La2Ni2I in P-6m2 by LDA -> cell volume per atom 24.3 A^3/atom